Task: estimate the r2SCAN+rVV10 result for the reaction Br* + H* → HBr(g) (recombinative desorption) at facing atoms of two dimer rows (Si-Br and Ge-H) on otherwise clean Si(001)-2×1 (2.36 nm² cell) (remark: this method missed its lab check on barriers; a state with two lone dangling bonds may have a lower, spin-polarized form; no saddle was found).
Answer: activation energy 2.37 eV

Task: estimate the r2SCAN ΔSCF result for a Ti atom (bonded to 4 N at 2.05 to 2.11 Å and 1 O at 2.23 Å; bonded to the added N; in the electrode's outer plane) at interstitial N (1.4 Å outside the electrode's outer plane) in a stack of monoclinic HfO2(001) between TiN(111) electrodes (remark: atoms' shifts narrowly missed their lab check; one small model of the interface).
Answer: Ti 2p3/2 core-electron binding energy (CEBE) from the Fermi level, with one-line calibration to experiment 454.69 eV and Ti 2p core-level shift (CLS) referenced to the mean binding energy within the electrode in the absence of the defect -0.51 eV

Q: What does PBEsol on r2SCAN geometries give for an Au_i center in RhSi [Pnma, #62] (remark: not checked against measurements; it pushes an atom of Rh off its site)?
A: The solution energy of Au relative to bulk Au is 3.87 eV.

Q: What does GGA-PBEsol give for the band of the Si-H stretch of SiH bonded to three Si (the higher in wavenumber of 2 such; one mode per cell) at the reacting site after the step Si-H* + Hf(NEt2)4 → Si-Hf(NEt2)3* + HNEt2 on Si(100)-(2×1) with the dangling bond of each dimer atom saturated by H (1.2 nm² cell) (remark: not checked against measurements; the product may have lower forms; rough, from few k-points)?
A: The absolute IR intensity A per cell (E ∥ surface, both directions summed) is 13 km/mol.

Q: What does r2SCAN on r2SCAN+rVV10 geometries give for a C atom (in C5H2F6O2; bonded to H and 2 C) of reacted hexafluoroacetylacetone (enol) (turned into C5H3F6O3 (with OH from the slab, on Ge)) on Ge(100)(2×1) with 0.5 ML OH and 0.5 ML H paired on each dimer, with OH confined to one side of the row (coverage 0.78 per nm²) (remark: other products may be lower)?
A: The C Bader charge (ground state) is -0.04 e, the atoms-in-molecules (AIM) charge on C with the core vacancy present and its charge counted is -1.19 e and the number of electrons gained by the adsorbate on core-hole formation from Bader analysis, which overestimates the charge transfer is 0.18.

Q: What does PBEsol ΔSCF on r2SCAN+rVV10 geometries give for a C atom (in C9H24HfN3; bonded to 3 H and N; C-N 1.47 Å) of reacted Hf(NEtMe)4 (split into C9H24HfN3 (on Al and N) and C3H8N (on Al)) on clean AlN(10-10) (coverage 0.59 per nm²) (remark: not checked against measurements; other products may be lower)?
A: The C 1s core-level shift (CLS) vs. C bonded to 3 H and N in gas-phase TEMAH, averaged over 4 such atoms is -0.54 eV.

Q: What does HSE give for a N_i center in cubic diamond (C) (net spin 0 μB at charge +1 and 1 μB at charge 0) (remark: such values missed their lab check)?
A: The free-to-bound emission linewidth at 0 K (electron capture in charge state +1) is 0.31 eV and the free-to-bound emission linewidth at 0 K (hole capture in charge state 0) is 0.17 eV.

Q: What does PBEsol ΔSCF on r2SCAN+rVV10 geometries give for a Cl atom (bonded to Mo; one of 4 alike) of intact adsorbed MoOCl4 on fluorinated monoclinic HfO2(-111), with 18.3 F per nm² (coverage 0.76 per nm²) (remark: its lab check passed, but had no case like this; the surface is metastable, as it has a lower form)?
A: The E_B(Cl 2p3/2) (adsorbate-free surface E_vac = 0, calibrated to one experimental line) is 204.60 eV.